| Crystal | Space group | System | Method | Remark | Result |
|---|---|---|---|---|---|
| AgBi0.75In0.25Se2 | R-3m, #166 | random-alloy phase | DFT-r2SCAN | - | mixing energy -3.4 meV/atom; interaction parameter -0.073 eV per shared site; density 7.73 g/cm³; volume above Vegard's law -0.2 % |
| LiBO2 | I-42d, #122 | substitutional silicon impurity at the boron site | r²SCAN with HSE06 band edges | - | unpaired electrons (charge +1) 0.00; unpaired electrons (charge 0) 1; unpaired electrons (charge -1) 0.00; unpaired electrons (charge -2) 1 |
| orthorhombic AgAlO2 (010) surface | - | outermost layer O, subsurface AgAl | DFT-r2SCAN | - | filled surface states above valence top 0.10 eV; tensile surface stress averaged over directions -0.8 N/m |
| CaCN2 (10-14) surface | R-3m, #166 | outermost layer N, subsurface CaC, from the bulk band edges | DFT-HSE06 | - | ionization energy 6.2 eV |
| Y5ScN6 | C2/m | Sm on Y's site, site 2a at 0 0 0, in the growth that favours it most | r²SCAN with HSE06 band edges | - | formation energy with Fermi level in mid gap 0.24 eV |
| CaGa2Se4 | Fddd, #70 | substitutional fluorine impurity at the selenium site, Wyckoff site 32h, x = 0.0, y = 0.09, z = 0.25 | r²SCAN with HSE06 band edges | - | zero phonon line (hole capture at charge -1) 1.76 eV; relaxation energy (hole capture at charge -1) 1.25 eV; mean phonon energy (hole capture at charge -1) 16 meV; lower bound on the Huang Rhys factor (hole capture at charge -1) 77.9; classical barrier to nonradiative capture (hole capture at charge -1) 0.05 eV |
| Ba3Ga2Al3 (10-10) surface | P6_3/mmc, #194 | outermost layer 2 Ba, subsurface 2 Al and, on the other side, outermost layer 2 Al, subsurface Ba2Ga2Al | DFT-r2SCAN | - | mean surface energy 0.67 J/m²; mean tensile surface stress averaged over directions 0.5 N/m |
| YOF | P21/c | interstitial Y, in the growth that favours it most | r²SCAN with HSE06 band edges | further charges may be stable | formation energy with Fermi level at valence band top (charge -3) 24.14 eV |
| ScTaO4 | Pnc2, #30 | substitutional vanadium impurity at the scandium site | r²SCAN with HSE06 band edges | further charges may be stable | transition level above valence band (+2/+1) 2.23 eV; transition level below conduction band (+2/+1) 3.01 eV; transition level above valence band (+1/0) 2.88 eV; transition level below conduction band (+1/0) 2.36 eV; transition level above valence band (0/-1) 4.21 eV; transition level below conduction band (0/-1) 1.03 eV |
| Nd2AlGe6 (110) surface | C2/m, #12 | outermost layer 2 Ge, subsurface Ge | DFT-r2SCAN | - | surface energy 0.9 J/m2 |
| beta-MoTe2 | - | isolated Ru solute atom | r²SCAN+rVV10 | it replaces Mo | heat of solution at saturation 0.60 eV; change of volume 0.0 Å³ per solute atom |
| B3 AlAs | - | silicon–hydrogen complex (Si_Al–H_i) | DFT-HSE06 | - | binding energy (positive if they attract) (Si_Al(+1) + H_i(+1) → Si_Al–H_i(+2)) -0.35 eV; binding energy (positive if they attract) (Si_Al(+1) + H_i(-1) → Si_Al–H_i(0)) 0.68 eV |